Calculated properties

r2SCAN+rVV10 shifted to the HSE06 gap run on (C10H10N2)(C4O4) (P-1) finished: threshold energy for direct absorption of 1 per micrometer = 3.32 eV, theoretical absorption onset relative to the band gap = 0.05 eV, threshold energy for direct absorption of 10 per micrometer = 4.31 eV, coefficient of direct absorption for 589 nm light = 0.00 per μm, ideal PCE at 0.5 μm absorber thickness (direct transitions only) = 1.0 %
r²SCAN run on K3TlCr2O8 (P-3m1) finished: E_above_hull = 44 meV atom⁻¹, atomization energy per atom = 4.41 eV/atom, D_calc = 3.67 g cm⁻³, SOC-corrected formation energy = -1.941 eV/atom
r²SCAN run on MgMoRh2 (P4/mmm) finished: hyperbolic bandwidth = 0.00 eV, mean imaginary part of the interband dielectric function from 800 to 2500 nm = 35
r2SCAN+U run on K3NpTi2O8 (P-3m1) finished: theoretical smallest direct gap = 1.45 eV, bandgap calculated with spin–orbit coupling (SOC) = 1.15 eV
r²SCAN run on LiBaAgAs2 (I-4m2) finished: ρλ figure of merit along the worst transport axis = 131 ×10⁻¹⁶ Ω m²
r²SCAN run on Ca2MgSi2O7 (P-421m) finished: formation enthalpy = -3.22 eV/atom [experiment: formation enthalpy -926.2 kcal/mol (akermanite, 298 K)]
r²SCAN run on La3Ni2Pt2Ge4 (Immm) finished: ω_p = 3.28 eV, Fermi velocity v_F (rms) = 3.30 ×10⁵ m/s, ρ_0 × λ = 16.8 ×10⁻¹⁶ Ω m², lowest plasma frequency ω_p = 2.47 eV, maximum plasma energy ħω_p = 3.82 eV, best-axis ρλ = 12.2 ×10⁻¹⁶ Ω m²
r2SCAN+rVV10 run on Sn3Sb2Se6 (P-3) finished: average Sn Bader charge = 0.96 e, average Sb Bader charge = 0.91 e, average Se Bader charge = -0.78 e
r²SCAN run on MgZr2Au6 (C2/m) finished: CIE 1976 lightness = 76, CIELAB a* = -2, color parameter b* = 2, C* = 3
r2SCAN+rVV10 run on Ba3AcSb3 (Cc) finished: E_above_hull = 0.0 meV atom⁻¹, atomization energy per atom = 4.09 eV/atom, D_calc = 6.02 g cm⁻³, SOC-corrected formation energy = -1.396 eV/atom
r²SCAN run on Sr4Si23 (Pm-3n) finished: distance between nearest silicon atoms = 2.32 Å, nearest-neighbour Sr–Si distance = 3.28 Å
r²SCAN run on TiRuAl (Cmcm) finished: CIE 1976 lightness = 76, CIELAB a* = -2, color parameter b* = 1, C* = 2
r2SCAN+rVV10 run on K3NaAg2P2 (Pm) finished: mean atomic volume = 26.1 Å^3/atom
r2SCAN shifted to the HSE06 gap run on SrTe2O6 (P312) finished: ordinary refractive index at 589 nm = 2.20, refractive index along the c axis at 589 nm = 2.03
r²SCAN run on Ni2ZnAl (P4/mmm) finished: zz component of the Ni electric-field-gradient tensor in its principal axis system = -0.12 ×10²¹ V/m², η of the EFG at Ni = 0.00, magnitude of C_Q(Ni) = 0.466 MHz, highest nuclear quadrupole resonance frequency of nickel = 0.233 MHz, zz component of the Zn electric-field-gradient tensor in its principal axis system = -0.30 ×10²¹ V/m², η of the EFG at Zn = 0.00
r²SCAN run on Sr2Zn4Ge3Bi (P-4m2) finished: bulk elastic modulus = 59 GPa